Computed values

We ran r2SCAN+rVV10 with HSE06 band edges on Cu$_{3}$Au(111) on a lanthanum oxide (0001) (A-type sesquioxide structure) substrate and found that its n-type barrier height is 2.45 eV.
When Cm ScAl3N4(010) on P4/mmm TiAl(101) is calculated with r2SCAN+rVV10 (remark: this method missed its lab check), the static dielectric constant κ of the film's parent bulk crystal perpendicular to the interface is 9.08 and the bulk high-frequency dielectric constant of the film material along the film normal is 4.82.